DFT results

Task: estimate the r2SCAN result for the magnesium–silicon complex (MgZr–SiZr) in monoclinic zirconium oxide (P2_1/c) (charge -2, atom: Mg with 7 O at 2.01 to 2.43 Å and 1 Si at 2.87 Å, part of the defect).
Answer: QTAIM atomic charge of Mg in the ground state 1.70 e

Task: estimate the r2SCAN result for an Mg atom dissolved interstitially in amorphous Mo2C (relaxed from the largest voids, mean over sites) (remark: a learned potential made the glass).
Answer: Bader charge of Mg at its equilibrium site 1.57 e, Bader volume of Mg at its equilibrium site 4.6 Å^3, magnetic moment on Mg at its relaxed site 0 μB and relaxed NN distance around Mg 2.13 angstrom

Q: What does r2SCAN give for magnesium-site nickel (NiMg) in magnesium monoxide (MgO) (charge +2, atom: Mg with 6 O at 2.04 to 2.35 Å, 4.3 Å from the defect)?
A: The QTAIM atomic charge of Mg in the ground state is 1.67 e and the shift in the QTAIM atomic charge of Mg from its value in the defect-free crystal is 0.00 e.

Q: What does r2SCAN give for titanium-site magnesium (MgTi) in titanium disilicide (TiSi2) (Cmcm)?
A: The net Bader charge of magnesium is 1.65 e, the atomic magnetic moment of magnesium is 0 μB, the V_rel is 6.0 Å^3, the d_min(Mg-Si) is 2.61 angstrom and the d_min(Mg-Ti) is 3.26 angstrom.